Computed values

r2SCAN on HSE06 geometries predicts that the Ge-B pair (Ge_C–B_C) in cubic diamond (C) (charge 0, spin 1/2, about C3v symmetry, nucleus: Ge with 3 C at 1.78 Å and 1 B at 1.86 Å, part of the defect, 1.86 Å from the atom with the most spin) (remark: the isotropic part lacks core polarization) has an isotropic ⁷³Ge hyperfine constant of -45.7 MHz and a ⁷³Ge anisotropic hf coupling A_aniso (A∥ = A_iso + 2A_aniso) of -21.9 MHz.

DFT-r2SCAN predicts that the vacancy-Si pair (v_Ga–Si_Ga) in zinc-blende GaP (charge -2, atom: Si with 4 P at 2.22 to 2.30 Å, part of the defect) has a net Bader charge on Si in the ground state of 1.90 e.